Simulation summary

| crystal | symmetry | system | theory | result |
|---|---|---|---|---|
| AuCu2GaTe4 | I-42m, tetragonal | Si on the Ga site, 1 in 4 | HSE06 | density of states within about 0.4 eV of the Fermi level 0.453 states/eV per atom |
| Hf2Ti6C5 | Cm, monoclinic | neutral Hf vacancy (3-fold site), 26-atom cell | SG4 | density of states within about 0.4 eV of the Fermi level 0.613 states/eV per atom |
| Lu8C3N | R-3m | - | r²SCAN+SOC | density of states within about 0.4 eV of the Fermi level 0.492 states/eV per atom |
| Sc3CoAl5 | Amm2 | neutral Co interstitial, 36-atom cell | MS-B86bl | density of states within about 0.4 eV of the Fermi level 0.507 states/eV per atom |
| ScNi2Au | P4/mmm, tetragonal | neutral Au-on-Ni antisite defect, 32-atom cell | HSE06 | density of states within about 0.4 eV of the Fermi level 0.318 states/eV per atom |
| Au5AgGa2 | I4/mcm, tetragonal | Pd on the Ag site, 1 in 4 | HSE06 | density of states within about 0.4 eV of the Fermi level 0.208 states/eV per atom |
| TiAuAl2 | P4/mmm, tetragonal | - | LDA | density of states within about 0.4 eV of the Fermi level 0.485 states/eV per atom |
| La5InTe4 | I4/m | P substituting for Te, 1 in 16 | HSEsol | density of states within about 0.4 eV of the Fermi level 0.354 states/eV per atom |
| D019 Fe3Ge | P6_3/mmc, hexagonal | Ni on the Fe site, 1 in 18 | AM05 | density of states within about 0.4 eV of the Fermi level 0.894 states/eV per atom; spin polarisation near the Fermi level -29.82 %; net spin moment of the cell 35.37 μB; largest spin moment on one atom 2.117 μB |
| theta-Al2Cu | - | Zr on the Al site, 25% Zr | HSE06 | density of states within about 0.4 eV of the Fermi level 0.367 states/eV per atom |
| Ir3Ge7-type molybdenum antimonide | - | W on the Mo site, 8.33% W | r2SCAN | density of states within about 0.4 eV of the Fermi level 0.812 states/eV per atom |
| Rh2PtIn | P4/mmm | neutral Pt vacancy, 32-atom cell | HSE06 | density of states within about 0.4 eV of the Fermi level 0.557 states/eV per atom |